Computed values

Within HSE06 on r2SCAN geometries, an O atom (bonded to 3 Ga; 3.94 Å from the defect) at an O vacancy (charge +2; the missing O was bonded to 3 Ga; nearest metals Ga at 2.0 Å, Ga at 2.1 Å, Ga at 2.7 Å, Ga at 2.7 Å and Zn at 3.2 Å) in amorphous Ga-Zn-O with Ga:Zn = 5:1 (remark: such values missed their lab check; a learned potential made the glass) is found to have a nuclear quadrupole coupling constant C_Q of ¹⁷O of 5.90 MHz.
Within HSE06 on r2SCAN geometries, an O atom (bonded to 2 In and 1 Ga; 3.86 Å from the defect) at an O vacancy (charge +2; the missing O was bonded to 1 In and 2 Ga; nearest metals Ga at 1.9 Å, Ga at 2.1 Å, In at 2.1 Å, In at 3.3 Å and Ga at 3.5 Å) in amorphous InGaZnO_x (In/Ga/Zn molar ratio 3/2/1) (remark: such values missed their lab check; a learned potential made the glass; includes a lasting rearrangement of the glass; the sign means little, as η is near 1) is found to have a nuclear quadrupole coupling constant C_Q of ¹⁷O of 5.79 MHz.